According to MACE-MPA-0 (machine-learned potential), AgNi2AlTe4 (space group I-42m, tetragonal) (remark: without LO-TO splitting) has a highest Γ-point phonon frequency of 278 cm^-1.